Computed values

| compound | symmetry | case | method | work function [eV] |
|---|---|---|---|---|
| ordered W0.6Mo0.4 | C2/m | (110) surface plane, film thickness 4.2 Å | DFT-PBEsol | 4.4 |
| AuCuSn2 | P-3m1 | (10-10) surface plane, film thickness 3.7 Å | DFT-PBE | 4.3 |
| Fe2CoNi | P4/mmm | (110) surface, 8.2 Å film | DFT (LDA) | 4.8 |
| PdPt3 | Pm-3m | (111) surface, 6.9 Å film | DFT-PBE | 5.6 |